Computed values

| compound | system | theory | mean Born effective charge of nitrogen at right angles to the c axis [e] | average cc component of the Born effective charge tensor of N [e] |
|---|---|---|---|---|
| Ca-Si co-doped wurtzite GaN with 16.7% Ca and 16.7% Si on the cation sites | (0001) thin film under 0% biaxial strain, one quasirandom Ga32Ca8Si8N48 supercell | r²SCAN+rVV10 | -2.68 | -2.76 |